Crystal  System  Method  Remark  Result
F/Si(100)-(2×1) (two F per dimer, one on each atom)  one impact of a neutral 5 eV Cl atom, incident along the normal, on a line that passes 1.31 Å from Si 2.5 Å below the top and 0.63 Å from Si 3.9 Å below the top, slab at 0 K  r²SCAN+rVV10 on r²SCAN geometries  not checked against measurements; one trajectory, not a mean  lasting energy change (of the relaxed slab holding the Cl and whatever left it, at rest, over the untouched slab and the free projectile) -2.26 eV
monoclinic-phase HfO2(-111) without adsorbates  one impact of a neutral 50 eV Ar atom, incident along the normal, aimed at a point 0.1 Å from the highest atom, which is O, on a line that passes 0.10 Å from O at the top and 1.82 Å from Hf 0.9 Å below the top, slab at 0 K  RPBE on r²SCAN geometries  not checked against measurements; one trajectory, not a mean  total-energy difference, final state (relaxed slab, departed species at rest) minus initial state (undisturbed slab, free projectile) 1.19 eV
Si0.5Ge0.5(100)-2×1 passivated with one chlorine atom per dimer atom  one impact of a neutral 25 eV Ar atom, incident along the normal, aimed at a point 0.1 Å from the highest atom, which is Cl, on a line that passes 0.10 Å from Cl 2.0 Å above the top and 0.75 Å from Ge at the top, slab at 0 K  r²SCAN+rVV10 on r²SCAN geometries  not checked against measurements; one trajectory, not a mean  total-energy difference, final state (relaxed slab, departed species at rest) minus initial state (undisturbed slab, free projectile) 6.20 eV
bare W(100)  one impact of a neutral 15 eV He atom, incident along the normal, on a line that passes 1.81 Å from W at the top and 1.89 Å from W at the top, slab at 0 K  RPBE on r²SCAN geometries  not checked against measurements; one trajectory, not a mean  lasting energy change (of the relaxed slab holding the He and whatever left it, at rest, over the untouched slab and the free projectile) 6.05 eV